Simulation summary

We ran HSE06-D3(BJ)//r2SCAN+rVV10 on H2 adsorbed on a full inhibitor layer of 1,2,4-triazole (bound by triazole + OH* → C2H2N3* + H2O; 3.4 per nm²) on amorphous SiO2 with 4.1 OH per nm² (1.45 nm² cell) (remark: r2SCAN+rVV10 missed its lab check on layers' densities and losses; one patch of a glass that a learned potential made; the slab has a lower form) and found that its molecular adsorption energy, E(surface + molecule) − E(surface) − E(molecule) is -0.14 eV.